Computed values

r²SCAN predicts that an interstitial nitrogen atom (N_i) in orthorhombic Mo2C (molybdenum hemicarbide) (Pbcn) (ground-state site, kick-out geometry with N on the C site, N neighbors: 6 Mo and 1 C, matrix C shifted off-lattice) has a lowest of the three local vibrational mode energies of N (host atoms fixed) of 59 meV, a N vibrational energy ħω (middle of three modes, frozen host lattice) of 62 meV and a vibrational quantum hν of N in a rigid host (stiffest of three modes) of 64 meV.